Computed values

With transition-state theory on rev-vdW-DF2//r2SCAN+rVV10 (no better than guessing on published processes), we obtain for the initial uptake of bis(cyclopentadienyl)dimethylhafnium with no inhibitor on bare Cu(111) versus amorphous TiO2 with 4.1 OH per nm² (precursor at 10 Pa) (remark: this method missed its lab check on sticking probabilities; first steps on ideal surfaces, not a film's selectivity; one patch of a glass that a learned potential made; the limits are for a further step that takes 1 s or no time; this approach missed its lab check on selectivity; uptake on Cu(111) may be too high) a lower limit of log10 of the uptake rate on Cu(111) over that on TiO2 (150 °C) of -10.5, a lower limit of log10 of the uptake rate on Cu(111) over that on TiO2 (250 °C) of -8.8, a lower limit of log10 of the uptake rate on Cu(111) over that on TiO2 (350 °C) of -7.2, a upper limit of log10 of the uptake rate on Cu(111) over that on TiO2 (150 °C) of -6.8 and a upper limit of log10 of the uptake rate on Cu(111) over that on TiO2 (250 °C) of -6.0.